- titanium vanadium tungsten nitride TiVW4N6 (space group Pm), substitutional S impurity at the N site (S_N) (site 4 of 6), 1-in-12 replacement: DFT-PBEsol substitution energy 2.63 eV